HSE06 hybrid DFT gives a Y atom (bonded to 6 O at 2.14 to 2.45 Å; 3.6 Å into the amorphous Y2O3 from the interface) in a stack of a-Y2O3-coated a-SiO2 (remark: one small model of the interface) a q_Y (IAO, ground state) of 1.27 e.